Computed values

At the PET-MAD-S 1.6 (machine-learned potential) level, Au₃CuSn₄ (No. 12) (remark: without LO-TO splitting) shows a maximum zone-center phonon frequency (no LO-TO splitting) of 203 cm-1.
According to PBE, Na₄RuIrO₆ (No. 5) has a net spin moment of 0.25 μB per atom.